Computed values

- Ag5 In1 Sn1 [C2/c]: r2SCAN meta-GGA formation energy 0.01 eV/atom
- Ga5 In7 [Pmm2]: r2SCAN meta-GGA interband ε2 (0.5 eV) 178, interband ε2 (0.75 eV) 76, interband ε2 (1 eV) 50, interband ε2 (1.25 eV) 47, interband ε2 (1.5 eV) 35, interband ε2 (2 eV) 15